{"compound": "FeCoPt2", "space_group": "Cmmm", "method": "r2SCAN", "formation enthalpy [eV atom⁻¹]": -0.3}
{"compound": "V10Ge7", "space_group": "P-31m", "method": "r2SCAN", "formation enthalpy [eV atom⁻¹]": -0.4}
{"compound": "CePa2O7", "space_group": "R-3m", "method": "r2SCAN", "formation enthalpy [eV atom⁻¹]": -3.8}
{"compound": "AcIrSbO", "space_group": "P4/nmm", "method": "r2SCAN", "formation enthalpy [eV atom⁻¹]": -1.9}
{"compound": "Co3PdSb12", "space_group": "R-3", "method": "r2SCAN", "formation enthalpy [eV atom⁻¹]": -0.2}
{"compound": "CsNaSnF6", "space_group": "Pbcn", "method": "r2SCAN", "formation enthalpy [eV atom⁻¹]": -3.0}
{"compound": "SrPd5", "space_group": "P6/mmm", "method": "r2SCAN", "formation enthalpy [eV atom⁻¹]": -0.4}
{"compound": "half-Heusler MgNiSb", "method": "r2SCAN", "formation enthalpy [eV atom⁻¹]": -0.4}
{"compound": "Cr3O8", "space_group": "C2/m", "method": "r²SCAN+U+rVV10", "formation enthalpy [eV atom⁻¹]": -1.6}
{"compound": "Ag3RuF6", "space_group": "P21/c", "method": "r2SCAN", "formation enthalpy [eV atom⁻¹]": -1.5}
{"compound": "Na3Hg2", "space_group": "P42/mnm", "method": "r2SCAN", "formation enthalpy [eV atom⁻¹]": -0.2, "measured": "formation enthalpy = -96 kJ/mol (298 K)"}
{"compound": "Y6SnTe3S2", "space_group": "C2/m", "method": "r²SCAN+rVV10", "formation enthalpy [eV atom⁻¹]": -1.7}
{"compound": "NaDySiO4", "space_group": "Pnma", "method": "r2SCAN", "formation enthalpy [eV atom⁻¹]": -3.2}
{"compound": "Sc8FeGa3", "space_group": "P63mc", "method": "r2SCAN", "formation enthalpy [eV atom⁻¹]": -0.4}
{"compound": "Ba4NpPu3O12", "space_group": "R-3", "method": "r²SCAN+U", "formation enthalpy [eV atom⁻¹]": -3.4}
{"compound": "Fr2NaSbBr6", "space_group": "Fm-3m", "method": "r²SCAN+rVV10", "formation enthalpy [eV atom⁻¹]": -1.5}